MnPd14Ga (P4/mmm) was studied in LDA, where its density of states within about 0.4 eV of the Fermi level equals 1.255 states/eV per atom, its spin polarisation near the Fermi level equals 4.67 % and its largest spin moment on one atom equals 3.721 μB.